Calculated properties

[r²SCAN] Na3ScBr6 (space group P-31c): energy of formation = -1.87 eV/atom
[r²SCAN] ZnGeN2 (space group I-42d): density = 6.09 g/cm³, energy above competing phases = 6 meV/atom, cohesive energy = 4.06 eV/atom